First-principles data

[DD-RSH-CAM] CsK2Sb in Fm-3m, no. 225, ε_biax = -2% in the (001) plane: calculated band gap = 1.73 eV [measured: unstrained CsK2Sb (Fm-3m): band gap = 1.0 eV]
[r2SCAN+D3(BJ)] Hf2TaV3C4 in C2: density of states within about 0.4 eV of the Fermi level = 0.350 states/eV per atom, energy of mixing from HfV2C2 and HfTa2C2 in the Immm structure = 21.46 meV/atom
[DFT (PBEsol)] SrCuTeF in P4/nmm, no. 129, -2.4% [100] uniaxial strain: energy relative to the unstrained cell = 3.212 meV/atom, uniaxial stress, positive in tension = -2.151 GPa
[DFT (PBEsol)] MgSnTe2 in R-3m, no. 166, at 2 gigapascals (remark: without LO-TO splitting): highest zone-center phonon = 256 cm-1
[hybrid DFT (HSE06)] Sc2CuPd in Fm-3m, no. 225: calculated band gap = 0.00 eV
[hybrid DFT (HSE06)] Ag2SbGaO4 in P-3m1, no. 164: calculated smallest direct gap = 1.925 eV, shear modulus (Hill average) = 26.26 GPa, Young's modulus (Hill average) = 73.11 GPa, elastic constant C11 = 130.6 GPa, elastic constant C12 = 75.37 GPa, elastic constant C13 = 89.33 GPa
[DFT (r2SCAN)] Li2TlGaTe4 in I-4, no. 82, -2% [001] uniaxial strain: volume = 32.1 Å³/atom
[PET-OMat-S+D3(BJ) (machine-learned potential)] KMgAuSe2 in P2/c: shear modulus (Hill average) = 9.11 GPa, Young's modulus (Hill average) = 24.46 GPa, Poisson's ratio (Hill average) = 0.343, longitudinal speed of sound in a polycrystal = 2.692 km/s, transverse speed of sound in a polycrystal = 1.316 km/s, elastic Debye temperature = 147.8 K